AsGa, substitutional Au impurity at the Ga site | DD-RSH-CAM (remark: further charges may be stable) | ZPL (h⁺ capture at q = -2): 0.97 eV | Franck–Condon relaxation energy on hole trapping by the -2 charge state: 0.14 eV | average phonon energy for hole capture in charge state -2: 25 meV | Huang–Rhys factor (lower bound) for hole capture in the -2 charge state: 5.6 | classical barrier ΔEb for non-radiative hole capture in the -2 charge state: 1.26 eV | emission peak energy for radiative hole capture in charge state -2: 0.83 eV
CsErSe3Zn in #63, substitutional F impurity at the Se site, 8f (0, 0.38, 0.56) | r2SCAN+rVV10 with HSE06 band edges | ZPL (h⁺ capture at q = -1): 1.96 eV | Franck–Condon relaxation energy on hole trapping by the -1 charge state: 0.88 eV | average phonon energy for hole capture in charge state -1: 21 meV | Huang–Rhys factor (lower bound) for hole capture in the -1 charge state: 42.4 | classical barrier ΔEb for non-radiative hole capture in the -1 charge state: 0.33 eV | emission peak energy for radiative hole capture in charge state -1: 1.08 eV